Q: What does r²SCAN+rVV10 give for the (11-20) facet of HgRb6Se4 (space group No. 186) (terminated by Rb over RbSe, from the bulk band edges)?
A: The valence band maximum below the vacuum level is 2.94 eV.

Q: What does DFT-HSE06 give for the (11-20) surface of Sr7CaPt2O12 (space group R32) (ending in 2 Sr over 2 O, from the bulk band edges)?
A: The valence band maximum below the vacuum level is 4.19 eV.

Task: estimate the DFT-HSE06 result for the (0 0 1) facet of Ag2Al2SeTe3 (space group No. 5) (terminated by Ag over Te, from the bulk band edges).
Answer: valence band maximum below the vacuum level 5.63 eV

Task: estimate the DFT-HSE06 result for the (0001) facet of ordered Ga0.5Al1.5O3 (space group No. 148) (terminated by Ga over 3 O, from the bulk band edges).
Answer: valence band maximum below the vacuum level 7.23 eV

Q: What does DFT-r2SCAN give for the (1 1 1) facet of Ca5O6Sr (space group No. 12) (terminated by Ca2O2 over SrCaO2, from the bulk band edges)?
A: The valence band maximum below the vacuum level is 4.28 eV.

Task: estimate the DFT-HSE06 result for the (1 0 0) facet of Ba6Fe8S15 (space group No. 87) (terminated by S over a half-occupied layer of Ba, 2 S and 2 Fe, from the bulk band edges).
Answer: valence band maximum below the vacuum level 4.41 eV

Task: estimate the r²SCAN+U result for the (0 1 0) facet of MnO3Se (space group No. 14) (terminated by Se (out of SeO) over a half-occupied layer of Mn2O4, O (out of SeO), O, Mn, O, SeO, SeO, O, Mn, O and SeO, from the bulk band edges).
Answer: valence band maximum below the vacuum level 6.03 eV

Q: What does DFT-r2SCAN give for the (0 0 1) facet of ordered In1.75Ga0.25O3 (space group No. 15) (terminated by In over In2O6, from the bulk band edges)?
A: The valence band maximum below the vacuum level is 6.16 eV.

Q: What does DFT-HSE06 give for the (1 1 -1) facet of BiFMoO4 (space group No. 12) (terminated by O over Mo, O and 2 O, from the bulk band edges)?
A: The valence band maximum below the vacuum level is 9.16 eV.

Task: estimate the DFT-r2SCAN result for the (0 0 1) facet of BaO6SrTi2 (space group No. 123) (terminated by TiO2 over SrO, from the bulk band edges).
Answer: valence band maximum below the vacuum level 6.62 eV

Task: estimate the DFT-HSE06 result for the (10-10) surface of Er3CuSiS7 (space group P63) (ending in S over S and Er, from the bulk band edges) (remark: 4f levels left out).
Answer: valence band maximum below the vacuum level 6.34 eV

Task: estimate the DFT-r2SCAN result for the (3 0 -1) facet of ordered Hg0.5Zn0.5S (space group No. 8) (terminated by S over Hg2Zn2S3, from the bulk band edges).
Answer: valence band maximum below the vacuum level 5.96 eV